Computed values

formula & space group & case & theory & remark & ΔE$_{f}$ [eV] \\
\hline
Ag$_{3}$S$_{3}$Te & P2$_{1}$/m & neutral Te-on-Ag antisite (5-fold site), 28-atom simulation cell, with respect to the elemental phases & DFT (PBEsol) & - & 0.35 \\
CIn$_{2}$OY$_{6}$ & Fm-3m & neutral interstitial In, 30-atom simulation cell, with respect to the elemental phases & AM05 & doubtful: it includes the strain energy of another functional's geometry & 3.21 \\
Al$_{2}$Co$_{2}$Cu & I4/mmm & neutral missing Cu atom, 25-atom simulation cell, with respect to the elemental phases & DFT-LDA & doubtful: it includes the strain energy of another functional's geometry & 0.51 \\
Al$_{3}$As$_{6}$Ga$_{5}$P$_{2}$ & Pm & neutral missing P atom (next to 2 Al and 2 Ga), 32-atom simulation cell, with respect to the elemental phases & PET-OMat-S+D3(BJ) (machine-learned potential) & - & 3.41 \\
Bi$_{2}$GaHf$_{6}$ & P-62m & neutral missing Hf atom (11-fold site), 27-atom simulation cell, with respect to the elemental phases & DFT (PBEsol) & - & 2.02 \\
Ta$_{3}$V$_{8}$Zr & P3m1 & neutral missing vanadium atom (site 3 of 4), 36-atom simulation cell, with respect to the elemental phases & WC & doubtful: it includes the strain energy of another functional's geometry & 2.70 \\
GaSi$_{3}$Y$_{3}$ & Imm2 & neutral missing Si atom (7-fold site), 35-atom simulation cell, with respect to the elemental phases & DFT (PBEsol) & - & 2.42 \\
FrRb$_{3}$Te$_{2}$ & P-4m2 & neutral missing Te atom, 24-atom simulation cell, with respect to the elemental phases & r2SCAN meta-GGA & - & 3.98 \\
P$_{4}$Ru$_{6}$Sc & P-6m2 & neutral missing P atom (9-fold site), 33-atom simulation cell, with respect to the elemental phases & MACE-MPA-0 (machine-learned potential) & - & 4.18 \\
CoAl3 & Cmcm & neutral Al vacancy (12-fold site), 24-atom cell, Co-rich & BEEF-vdW & doubtful: it includes the strain energy of another functional's geometry & 1.28 \\
Ca$_{3}$Sn & P6$_{3}$/m & neutral missing Ca atom, 24-atom supercell, Ca-rich conditions & HSE06 hybrid DFT & doubtful: it includes the strain energy of another functional's geometry & 0.42 \\
Si7C3 & I-4m2 & neutral Si vacancy (site 3 of 4), 50-atom cell, C-rich & r2SCAN meta-GGA & - & -2.96 \\
B2 RhSm & - & neutral missing Rh atom, 32-atom supercell, Sm-rich conditions & DFT (PBEsol) & - & -0.33 \\
C$_{2}$HfSc$_{3}$Sn$_{2}$ & P3m1 & neutral Sc-on-Hf antisite, 32-atom simulation cell, with respect to the elemental phases & r2SCAN+SOC & doubtful: it includes the strain energy of another functional's geometry & 0.11 \\
Cu$_{3}$Ni & C2/m & neutral missing Cu atom (site 2 of 3), 32-atom supercell, Ni-rich conditions & r2SCAN+rVV10 & - & 1.52 \\
Re$_{2}$SeTe$_{3}$ & P-1 & neutral interstitial Te, 36-atom simulation cell, with respect to the elemental phases & SevenNet-l3i5 (machine-learned potential) & doubtful: it includes the strain energy of another functional's geometry & 2.23 \\
Sr2Rh4Sn3Bi & P-4m2 & neutral Sr vacancy, 30-atom cell, from the pure elements & PET-OMAD-S (machine-learned potential) & - & 3.43 \\
YInSnBr6 & P312 & neutral Sn interstitial, 27-atom cell, from the pure elements & DFT (PBEsol) & - & 1.56 \\
GeSi$_{11}$ & C222 & neutral missing Si atom (site 1 of 5), 24-atom supercell, Ge-rich conditions & HSE06 hybrid DFT & doubtful: it includes the strain energy of another functional's geometry & 4.02 \\
PtSc$_{6}$Te$_{2}$ & P31m & neutral N interstitial, 27-atom simulation cell, with respect to the elemental phases & SevenNet-l3i5 (machine-learned potential) & - & -2.53 \\
Cu$_{8}$In$_{3}$Mg & P3m1 & neutral missing Cu atom (site 1 of 4), 36-atom simulation cell, with respect to the elemental phases & HSE06 hybrid DFT & doubtful: it includes the strain energy of another functional's geometry & 0.85 \\
Co$_{2}$RuTa & I4/mmm & neutral missing Ta atom, 32-atom simulation cell, with respect to the elemental phases & PET-OMat-S (machine-learned potential) & - & 3.84 \\
PtRu$_{3}$Si$_{4}$Y$_{2}$ & P-4m2 & neutral missing Ru atom (site 1 of 3), 30-atom simulation cell, with respect to the elemental phases & r2SCAN-L & doubtful: it includes the strain energy of another functional's geometry & 2.19 \\
BeI$_{3}$Rb & C2/m & neutral Xe interstitial, 30-atom simulation cell, with respect to the elemental phases & HSE06 hybrid DFT & doubtful: it includes the strain energy of another functional's geometry & 1.02 \\